* orthorhombic In$_5$NAs$_4$ (No. 44), Fe at the In position (Fe$_{In}$) (next to 2 N), substitution level 1/15: r2SCAN substitution energy 1.43 eV
* tetragonal CoRhScSi$_2$ (No. 119): PBEsol+DMFT largest lasting moment of a d shell in the paramagnet 0.110 μB, largest instantaneous moment of a d shell 1.380 μB
* tetragonal Ga$_3$CuPd$_4$La$_2$ (No. 115), neutral Ga antisite on the Pd site (Ga$_{Pd}$) (site 2 of 3), calculated in a cell of 30 atoms: r2SCAN density of states within about 0.4 eV of the Fermi level 0.581 states/eV per atom
* tetragonal Pb$_8$Te(001) surface (No. 139), thickness t = 5.0 Å: r2SCAN+SOC (remark: doubtful) density of states within about 0.2 eV of the Fermi level 0.270 states/eV per atom
* tetragonal InFeHf$_2$ (No. 123), Co at the Fe position (Co$_{Fe}$), 12.5% Co substitution: PBEsol density of states within about 0.4 eV of the Fermi level 0.904 states/eV per atom, spin polarisation near the Fermi level 5.25 %, net spin moment of the cell 1.579 μB, largest spin moment on one atom 0.756 μB
* tetragonal Ir$_4$NbLa$_2$Ge$_3$ (No. 115): N12 density of states within about 0.4 eV of the Fermi level 0.658 states/eV per atom
* tetragonal GaIn$_9$Mg$_2$ (No. 123), Cd at the Mg position (Cd$_{Mg}$), substitution level 1/4: HSE06 density of states within about 0.4 eV of the Fermi level 0.379 states/eV per atom
* Mg5Zn2O7 (Immm): HSE06 formation energy -2.40 eV per atom
* monoclinic In$_3$YLa$_2$Te$_6$ (No. 12), neutral Te antisite on the In site (Te$_{In}$) (site 1 of 2), 36-atom supercell, referenced to the pure elements: HSE06 (remark: doubtful: it includes the strain energy of another functional's geometry) formation energy 1.31 eV
* rhombohedral ThBaSb$_2$(11$\bar{2}$0) surface (No. 166), thickness t = 11.5 Å: r2SCAN theoretical band gap 0.24 eV
* orthorhombic Ni$_3$V (No. 59): LDA (remark: doubtful: it includes the strain energy of another functional's geometry) formation energy -0.27 eV per atom
* monoclinic Ca$_8$As$_4$BrClI$_2$ (No. 10): PBEsol (remark: doubtful: it relaxed to a cell whose proportions differ from the given one's by over 8%) energy of mixing from Ca4As2BrI and Ca4As2ClI in the R-3m structure 1.272 meV/atom
* cubic Al$_4$Sb$_3$P (No. 215), Si at the Sb position (Si$_{Sb}$), 8.33% Si substitution: PBEsol theoretical widest gap near the Fermi level 0.715 eV, theoretical gap between filled and empty levels 0.000 eV
* orthorhombic ZnTiHf$_3$ (No. 63): r2SCAN mean distance from Hf to its 12 nearest neighbours 3.046 Å
* rhombohedral Sc$_5$C (No. 166), P at the C position (P$_{C}$), substitution level 1/4: LDA density of states within about 0.4 eV of the Fermi level 1.411 states/eV per atom
* reidite (ZrSiO4) (I41/a), Li substituting for Zr, 1 in 8: HSE06 theoretical widest gap near the Fermi level 4.818 eV, theoretical gap between filled and empty levels 0.187 eV, net spin moment of the cell 3 μB, largest spin moment on one atom 0.412 μB [experiment: undoped ZrSiO4 (phase not stated): band gap 6.5 eV]